First-principles data

According to DFT (r2SCAN), Sb substituting for Sn (site 1 of 3) in Sn3Ge6Si (Cm) (1 in 9) has a density of states within about 0.4 eV of the Fermi energy of 0.186 states/eV per atom.

According to DFT-PBEsol, a neutral vacant gold site (VAu) in Ag3Au2 (C2/m, No. 12) (30-atom supercell) has a density of states within about 0.4 eV of the Fermi energy of 0.257 states/eV per atom.

According to r2SCAN+rVV10, a phosphorus-on-selenium substitution (PSe) (site 4 of 4) in ReW3Se8 (Imm2, No. 44) (1-in-16 replacement) has a density of states within about 0.4 eV of the Fermi energy of 0.201 states/eV per atom.

According to DFT-PBEsol, neutral antisite sulfur on the carbon sublattice (SC) (next to 3 Hf and 3 Zr) in ZrHf3C2S2 (P3m1, No. 156) (32-atom supercell) has a density of states within about 0.4 eV of the Fermi energy of 0.282 states/eV per atom.

At the r2SCAN+rVV10 level, Nb substituting for Ti (next to 1 Rh, 1 Ta and 9 Ti) in Ti8Ta2Rh (P-1) (1 in 24) shows a density of states within about 0.4 eV of the Fermi energy of 1.225 states/eV per atom.

At the DFT-PBEsol level, an yttrium-on-niobium substitution (YNb) (5-fold site) in tetragonal Nb4N3 (1-in-20 replacement) shows a density of states within about 0.4 eV of the Fermi energy of 0.414 states/eV per atom.

According to DFT-PBEsol, Co3FeN4 (P-43m, No. 215) has a density of states within about 0.4 eV of the Fermi energy of 0.652 states/eV per atom.

According to r2SCAN+D3(BJ), a neutral vacant selenium site (VSe) (site 2 of 4) in Pt3TaSe8 (P-3m1, No. 164) (36-atom supercell) has a density of states within about 0.4 eV of the Fermi energy of 0.310 states/eV per atom.

According to DFT (r2SCAN), a calcium-on-barium substitution (CaBa) in ZnSr2Ba2 (I4/mmm, No. 139) (10% Ca-doped) has a density of states within about 0.4 eV of the Fermi energy of 1.084 states/eV per atom.

At the r2SCAN+SOC level, Ti substituting for Zr (site 2 of 2) in Zr3V2C5 (R-3m) (1 in 12) (remark: doubtful: the cells may differ in a second way, such as a distortion that only some of them made, so their differences needn't come from the stated change) shows a density of states within about 0.4 eV of the Fermi energy of 0.281 states/eV per atom.

According to DFT (r2SCAN), Hf substituting for W in W2B (I4/mcm) (1 in 16) has a density of states within about 0.4 eV of the Fermi energy of 0.472 states/eV per atom.

According to DFT (r2SCAN), Ti3Hf4C3N4 (R3m, No. 160) has a density of states within about 0.4 eV of the Fermi energy of 0.301 states/eV per atom.

According to HSEsol, AgTi7C8 (Fmmm, No. 69) (near pair) has a density of states within about 0.4 eV of the Fermi energy of 0.205 states/eV per atom.

According to hybrid DFT (HSE06), an indium-on-tin substitution (InSn) in SnFe2ScO6 (R3, No. 146) (1-in-4 replacement) has a density of states within about 0.4 eV of the Fermi energy of 0.029 states/eV per atom, a near-EF spin polarization of 68.89 % and a maximum site-projected spin moment of 4.126 Bohr magnetons.

At the HSEsol level, 4Hb-TaS2 shows a density of states within about 0.4 eV of the Fermi energy of 0.428 states/eV per atom.

According to TASK, Zr2IrCo3 (R-3m) has a density of states within about 0.4 eV of the Fermi energy of 1.114 states/eV per atom.

According to hybrid DFT (HSE06), MnCrAs (P4/nmm, No. 129) has a density of states within about 0.4 eV of the Fermi energy of 0.238 states/eV per atom and a maximum site-projected spin moment of 3.957 Bohr magnetons. In experiments on MnCrAs (Cu2Sb type, P4/nmm), the ordered moment is 3.14 μB (for Mn, M(II) site, mainly Mn).

According to hybrid DFT (HSE06), a neutral Cu-on-Pd antisite in La5PdCu2 (Fmmm) (32-atom cell) has a density of states within about 0.4 eV of the Fermi energy of 0.975 states/eV per atom.

According to optPBE-vdW, AlTi3C (Cmcm, No. 63) has a density of states within about 0.4 eV of the Fermi energy of 0.718 states/eV per atom.

According to DFT (r2SCAN), a tin-on-gallium substitution (SnGa) (10-fold site) in Ga4Ir2Sc (R-3m, No. 166) (1-in-16 replacement) has a density of states within about 0.4 eV of the Fermi energy of 0.411 states/eV per atom.

At the OFR2 level, W2Ta (I4/mmm, No. 139) shows a density of states within about 0.4 eV of the Fermi energy of 0.441 states/eV per atom.

At the hybrid DFT (HSE06) level, a cadmium-on-palladium substitution (Cd_{Pd}) in L12 Pd3V (1-in-24 replacement) (remark: not the ground state) shows a density of states within about 0.4 eV of the Fermi energy of 0.338 states/eV per atom, a near-EF spin polarization of 22.71 % and a maximum site-projected spin moment of 2.052 Bohr magnetons.

According to r2SCAN+rVV10, a tantalum-on-titanium substitution (TaTi) in NiTiGe (P4/nmm, No. 129) (1-in-8 replacement) has a density of states within about 0.4 eV of the Fermi energy of 0.543 states/eV per atom.

At the DFT (r2SCAN) level, a calcium-on-barium substitution (CaBa) (site 1 of 2) in YLa3Ba4Te8 (R-3m, No. 166) (1-in-8 replacement) shows a density of states within about 0.4 eV of the Fermi energy of 0.525 states/eV per atom.

According to hybrid DFT (HSE06), a tin-on-bismuth substitution (SnBi) in Sc4BBi2 (I4/mmm, No. 139) (1-in-10 replacement) has a density of states within about 0.4 eV of the Fermi energy of 0.468 states/eV per atom.

At the r2SCAN+SOC level, a scandium-on-tantalum substitution (ScTa) in PdMoTa2 (P4/mmm, No. 123) (1-in-16 replacement) shows a density of states within about 0.4 eV of the Fermi energy of 0.740 states/eV per atom.

According to WC, neutral interstitial nitrogen (N_{i}) in Al3AuRh2Zr3 (P-62m, No. 189) (27-atom supercell) (remark: doubtful: the average over energy may be far from the value at the Fermi level itself, and can even change the other way) has a density of states within about 0.4 eV of the Fermi energy of 0.432 states/eV per atom.

According to HSE12, a neutral Se interstitial in Ni2Se3 (R-3c) (30-atom cell) has a density of states within about 0.4 eV of the Fermi energy of 0.428 states/eV per atom.

At the DFT (LDA) level, a neutral vacant silver site (VAg) in AgAu6Zr (C2/m, No. 12) (32-atom supercell) shows a density of states within about 0.4 eV of the Fermi energy of 0.421 states/eV per atom.

According to AM05, Ru substituting for Co in Heusler MnCo2Si (Fm-3m) (1 in 16) has a density of states within about 0.4 eV of the Fermi energy of 0.447 states/eV per atom, a near-EF spin polarization of 54.99 %, a total spin magnetic moment of the cell of 38.98 Bohr magnetons and a maximum site-projected spin moment of 2.973 Bohr magnetons.

According to hybrid DFT (HSE06), a zinc-on-indium substitution (ZnIn) in In3Pd4 (R-3, No. 148) (1-in-12 replacement) has a density of states within about 0.4 eV of the Fermi energy of 0.303 states/eV per atom.

At the rVV10 level, Al6RhBa (P4/mmm, No. 123) shows a density of states within about 0.4 eV of the Fermi energy of 0.384 states/eV per atom.